First-principles data

2H-AlN, Al vacancy, in its lowest form at each charge; HSE06 (remark: not checked against measurements); defect relaxation volume in charge state -1 at E$_{F}$ = E$_{VBM}$ 4.0 Å3; relaxation volume of the defect with charge -1, electron chemical potential at the CBM -3.0 Å3; strain derivative of the defect formation energy, dE_f/dε, for biaxial tension in the (001) plane, q = -1, E$_{F}$ at the VBM -218 meV/%; strain derivative of the defect formation energy for uniaxial stress along [100] (tensile strain positive), charge state -1, E$_{F}$ at the VBM, minimum over defect orientations -100 meV/%; upper limit over orientations of the formation energy vs. tensile strain slope, uniaxial stress along [100], charge -1, Fermi energy at the valence band edge -66 meV/%
InGaZnO4 (space group P2/m), N on O's site next to N on O's site, with its cations ordered, in its lowest form at each charge; DD-r2SCAN (remark: not checked against measurements); defect relaxation volume in charge state +1 at E$_{F}$ = E$_{VBM}$ 4.3 Å3; relaxation volume of the defect with charge +1, electron chemical potential at the CBM 8.0 Å3
Al (space group #225), Ta–vacancy defect pair (Ta$_{\mathrm{Al}}$–V$_{\mathrm{Al}}$), in the lowest form on its migration path; r²SCAN (remark: the same calculation in PBEsol missed its lab check); Ω$_{rel}$ -2.8 Å3
4H-SiC, Ir in an interstitial position, in its lowest form at each charge; DD-r2SCAN (remark: not checked against measurements); defect relaxation volume in charge state -1 at E$_{F}$ = E$_{VBM}$ 20.2 Å3; relaxation volume of the defect with charge -1, electron chemical potential at the CBM 19.7 Å3; strain derivative of the defect formation energy, dE_f/dε, for biaxial tension in the (001) plane, q = -1, E$_{F}$ at the VBM -406 meV/%; strain derivative of the defect formation energy for uniaxial stress along [100] (tensile strain positive), charge state -1, E$_{F}$ at the VBM, minimum over defect orientations -181 meV/%; upper limit over orientations of the formation energy vs. tensile strain slope, uniaxial stress along [100], charge -1, Fermi energy at the valence band edge -124 meV/%